Calculated properties

crystal, symmetry, case, theory, remark, result
Sb2S3, "C2/m, no. 12", "ε_[100] = -3%, uniaxial", PBE+D3(BJ), -, longest distance from S to its first shell of neighbours 2.663 Å; mean transverse strain 1.156 %
Pt7Rh3, "P3m1, no. 156", -, PET-OMat-S (machine-learned potential), without LO-TO splitting, highest zone-center phonon 212 cm⁻¹
ordered Sc0.8In0.2N, "R-3m, no. 166", -, PBE0, -, theoretical band gap 2.2 eV
1T-CoTe2, -, -, WC, -, density of states within about 0.2 eV of the Fermi level 0.503 states/eV per atom; mean Fermi velocity 5.702 10⁵ m/s